{"formula": "HfTi2Se", "case": "(110)-oriented slab, about 10 Å thick (on the ordered crystal's own axes), with V for the outermost Ti", "xc": "PBEsol", "calculated energy gap [eV]": 0.00}
{"formula": "(11-20)-oriented MgHgZn2Te4 surface", "sg": "No. 156", "case": "11.0 Å film", "xc": "HSE06", "calculated energy gap [eV]": 2.14}